AgCdKS₂ (P2/c) / DFT (r2SCAN) / mean electron effective mass 0.47 electron masses
AuBr₃Cs₂Rb₂ (Cmmm) / BEEF-vdW (remark: doubtful) / mean electron effective mass 0.69 electron masses
Cd₂Rb₂SnTe₄ (C2/m) / DFT (r2SCAN) (remark: doubtful) / mean electron effective mass 0.36 electron masses
SrCa2In2As4 (C2/m) / DFT (r2SCAN) / mean electron effective mass 0.32 electron masses
Ag₂KRbTe₄Zr (P2) / DFT (PBEsol) / mean electron effective mass 0.54 electron masses
KLiTa2O6 (Fm-3m) / DFT (PBEsol) / mean electron effective mass 0.39 electron masses
At₂Mg (P4₂/nmc) / rVV10 / mean electron effective mass 0.17 electron masses
AsCdGaS (R3m) / HLE17 / mean electron effective mass 0.07 electron masses
I₆NiSr₂ (C2/m) / DFT (r2SCAN) / mean electron effective mass 1.70 electron masses
ordered Cd₀.₂Zn₀.₈S₀.₈Se₀.₂ (Imm2) / DFT (PBEsol) / mean electron effective mass 0.14 electron masses
Ag2H6As2IBr (Pm) / DFT (PBEsol) / mean electron effective mass 0.32 electron masses
AlGeRe (P4/nmm) / r2SCAN-L / mean electron effective mass 0.42 electron masses
Al₄In₂S₃Se₃ (Cm) / r2SCAN+rVV10 / mean electron effective mass 0.56 electron masses
Cu₂MgSeSiTe₃ (Cm) / hybrid DFT (HSE06) / mean electron effective mass 0.17 electron masses
ordered In₀.₂Al₀.₈N (I4̄m2) / hybrid DFT (HSE06) / mean electron effective mass 0.31 electron masses
calcium thioaluminate (R3̄m) / HSE06+D3(BJ) / mean electron effective mass 0.29 electron masses
ClHgIO₂PbSr (Cm) / mBJ / mean electron effective mass 1.43 electron masses
Li₂Na₂O₄Ti (C2/m) / DFT (PBEsol) (remark: doubtful) / mean electron effective mass 1.76 electron masses
Ba₂BiInO₆ (R3̄) / DFT (r2SCAN) / mean electron effective mass 0.37 electron masses
BrCl₃GeNa₂ (Amm2) / DFT (PBEsol) / mean electron effective mass 0.59 electron masses
ordered SrMgSe₀.₅S₁.₅ (Pmm2) / optB88-vdW / mean electron effective mass 0.48 electron masses
LaNaOSe (P4/nmm) / DFT (LDA) / mean electron effective mass 0.28 electron masses
CaMgSe₂ (R3m) / WC / mean electron effective mass 0.74 electron masses
ThTeF2 (Pmmn) / DFT (LDA) (remark: doubtful) / mean electron effective mass 1.83 electron masses